BaPF7 in #2, electron self-trapping | r2SCAN meta-GGA | energy gain upon self-trapping: 2.58 eV | energy level below the conduction band minimum: 6.61 eV | distortion energy E_dist: 4.03 eV | hopping activation energy E_a: 1.93 eV
GaZn2O2N in #36, H_i | r²SCAN with HSE06 band edges | charge-state transition level (+1/0) referenced to the VBM: 2.61 eV | charge-state transition level (+1/0) under the CBM: 0.03 eV
SiSe2 in #14, V_Si, site 4e at 0.36 0.2 0.36, in the growth that favours it most | r²SCAN+rVV10 with HSE06 band edges (remark: further charges may be stable) | formation energy (E_F = E_g/2): 1.89 eV
TaScSr2O6 in #14, Mg_Sc | r²SCAN with HSE06 band edges (remark: further charges may be stable) | emission bandwidth at 300 K for electron capture by a center of charge 0: 0.69 eV